{"compound": "Zn5Se2Te3", "space_group": "Imm2", "system": "(100) surface, 8.3 Å film", "method": "HSE06 hybrid DFT", "surface energy σ [J m-2]": 0.3}
{"compound": "Hf3NbCN2(100) surface", "space_group": "I4mm, No. 107", "system": "4.5 Å slab", "method": "r2SCAN meta-GGA", "surface energy σ [J m-2]": 1.7}
{"compound": "Ta4InSe4S4(001) surface", "space_group": "F-43m, No. 216", "system": "10.4 Å slab", "method": "TM", "remark": "doubtful: it includes the strain energy of another functional's geometry", "surface energy σ [J m-2]": 0.4}
{"compound": "Cs2IrClBr5(100) surface", "space_group": "I4mm, No. 107", "system": "11.0 Å slab", "method": "BEEF-vdW", "remark": "doubtful: it includes the strain energy of another functional's geometry", "surface energy σ [J m-2]": 0.2}
{"compound": "MgInBi(110) surface", "space_group": "F-43m, No. 216", "system": "7.4 Å slab", "method": "WC", "remark": "doubtful: it includes the strain energy of another functional's geometry", "surface energy σ [J m-2]": 0.6}
{"compound": "HfTiCu(110) surface", "space_group": "P4/nmm, No. 129", "system": "6.5 Å slab", "method": "HSE06 hybrid DFT", "remark": "doubtful: it includes the strain energy of another functional's geometry", "surface energy σ [J m-2]": 2.2}
{"compound": "K2SiH6(11-20) surface", "space_group": "P-3m1, No. 164", "system": "10.6 Å slab", "method": "MS1", "remark": "doubtful: it includes the strain energy of another functional's geometry", "surface energy σ [J m-2]": 0.4}
{"compound": "Cu3Si2", "space_group": "R-3m", "system": "(10-11) surface, 4.6 Å film", "method": "HISS", "remark": "doubtful: it includes the strain energy of another functional's geometry", "surface energy σ [J m-2]": 1.0}